Computed values

| Compound | Space group | Case | Method | Result |
|---|---|---|---|---|
| TiNb5C5 | Cm | spin-orbit: if heavy | r²SCAN | phonon-limited resistivity at 300 K along the most conductive direction (r2SCAN, with any spin-orbit correction) 25.02 uOhm cm; resistivity along the most resistive direction divided by that along the least resistive (r²SCAN, any spin-orbit correction included) 1.33; phonon-limited resistivity at 77 K from the Ziman formula (r2SCAN, including any spin-orbit correction) 2.23 uOhm cm; d ln ρe-ph/dT at T = 300 K (r2SCAN, SOC-corrected where applicable) 0.461 % per K; Drude momentum relaxation time of electrons at 300 K in r2SCAN, with any spin-orbit coupling correction included 14.1 fs; ωp (r2SCAN + SOC correction, if any) 3.46 eV |
| Ti3NbAl2C2 | P3m1 | - | r²SCAN | phonon-limited resistivity at 300 K along the most conductive direction (r2SCAN, with any spin-orbit correction) 15.53 uOhm cm |
| V5Ga2C3 | R-3m | - | r²SCAN | phonon-limited resistivity at 300 K along the most conductive direction (r2SCAN, with any spin-orbit correction) 16.41 uOhm cm |
| Zr2O | P-3m1 | - | r²SCAN | phonon-limited resistivity at 300 K along the most conductive direction (r2SCAN, with any spin-orbit correction) 14.15 uOhm cm |
| Ti4BN2 | Cmcm | spin-orbit: if heavy | r²SCAN | phonon-limited resistivity at 300 K along the most conductive direction (r2SCAN, with any spin-orbit correction) 23.93 uOhm cm; resistivity along the most resistive direction divided by that along the least resistive (r²SCAN, any spin-orbit correction included) 4.90; phonon-limited resistivity at 77 K from the Ziman formula (r2SCAN, including any spin-orbit correction) 2.38 uOhm cm; phonon-limited (1/ρ)(dρ/dT) at T = 300 K 0.452 % per K; Drude momentum relaxation time of electrons at 300 K in r2SCAN, with any spin-orbit coupling correction included 10.7 fs; ωp (r2SCAN + SOC correction, if any) 3.60 eV |
| SrCa2Zn2 | Cmmm | - | r²SCAN | phonon-limited resistivity at 300 K along the most conductive direction (r2SCAN, with any spin-orbit correction) 13.33 uOhm cm |
| Zr3CuO | Cmcm | - | r²SCAN | phonon-limited resistivity at 300 K along the most conductive direction (r2SCAN, with any spin-orbit correction) 50.37 uOhm cm |
| TmNiGe | Pnma | - | r²SCAN | phonon-limited resistivity at 300 K along the most conductive direction (r2SCAN, with any spin-orbit correction) 24.17 uOhm cm |
| Zr5Ge3 | P63/mcm | - | r²SCAN | phonon-limited resistivity at 300 K along the most conductive direction (r2SCAN, with any spin-orbit correction) 26.56 uOhm cm |
| MgRh6GeAs3 | P-6m2 | - | r²SCAN | phonon-limited resistivity at 300 K along the most conductive direction (r2SCAN, with any spin-orbit correction) 63.90 uOhm cm |
| α-YAl3 | - | - | r²SCAN | phonon-limited resistivity at 300 K along the most conductive direction (r2SCAN, with any spin-orbit correction) 9.22 uOhm cm |
| ScNiSi | Pnma | - | r²SCAN | phonon-limited resistivity at 300 K along the most conductive direction (r2SCAN, with any spin-orbit correction) 20.07 uOhm cm |
| ScAlGe | Cmcm | - | r²SCAN | phonon-limited resistivity at 300 K along the most conductive direction (r2SCAN, with any spin-orbit correction) 16.06 uOhm cm |
| TiV2C2 | Immm | - | r²SCAN | phonon-limited resistivity at 300 K along the most conductive direction (r2SCAN, with any spin-orbit correction) 12.58 uOhm cm |
| Sr4Zn3Si5 | P63/mmc | spin-orbit: if heavy | r²SCAN | phonon-limited resistivity at 300 K along the most conductive direction (r2SCAN, with any spin-orbit correction) 77.00 uOhm cm; resistivity along the most resistive direction divided by that along the least resistive (r²SCAN, any spin-orbit correction included) 1.76; phonon-limited resistivity at 77 K from the Ziman formula (r2SCAN, including any spin-orbit correction) 13.70 uOhm cm; phonon-limited (1/ρ)(dρ/dT) at T = 300 K 0.369 % per K; Drude momentum relaxation time of electrons at 300 K in r2SCAN, with any spin-orbit coupling correction included 15.6 fs; ωp (r2SCAN + SOC correction, if any) 1.87 eV |
| CsCl-type DyAl | - | - | r²SCAN | phonon-limited resistivity at 300 K along the most conductive direction (r2SCAN, with any spin-orbit correction) 22.83 uOhm cm |
| BaPdGe | P213 | - | r²SCAN | phonon-limited resistivity at 300 K along the most conductive direction (r2SCAN, with any spin-orbit correction) 48.67 uOhm cm |
| RhAs | Pnma | - | r²SCAN | phonon-limited resistivity at 300 K along the most conductive direction (r2SCAN, with any spin-orbit correction) 41.27 uOhm cm |
| Ba4O3 | R-3m | - | r²SCAN | phonon-limited resistivity at 300 K along the most conductive direction (r2SCAN, with any spin-orbit correction) 63.87 uOhm cm |
| ScTi2N2 | C2/m | spin-orbit: if heavy | r²SCAN | phonon-limited resistivity at 300 K along the most conductive direction (r2SCAN, with any spin-orbit correction) 32.72 uOhm cm; resistivity along the most resistive direction divided by that along the least resistive (r²SCAN, any spin-orbit correction included) 1.56; phonon-limited resistivity at 77 K from the Ziman formula (r2SCAN, including any spin-orbit correction) 2.18 uOhm cm; d ln ρe-ph/dT at T = 300 K (r2SCAN, SOC-corrected where applicable) 0.468 % per K; Drude transport lifetime τtr at T = 300 K 19.5 fs; intraband plasma energy at the r2SCAN level 2.55 eV |
| Heusler Cu2TiIn | Fm-3m | - | r²SCAN | phonon-limited resistivity at 300 K along the most conductive direction (r2SCAN, with any spin-orbit correction) 18.41 uOhm cm |
| LaZnC | C2/m | - | r²SCAN | phonon-limited resistivity at 300 K along the most conductive direction (r2SCAN, with any spin-orbit correction) 55.45 uOhm cm |
| NdCoSi2 | Cmcm | - | r²SCAN | phonon-limited resistivity at 300 K along the most conductive direction (r2SCAN, with any spin-orbit correction) 21.97 uOhm cm |
| CaNiGe2 | Cmcm | - | r²SCAN | phonon-limited resistivity at 300 K along the most conductive direction (r2SCAN, with any spin-orbit correction) 16.22 uOhm cm |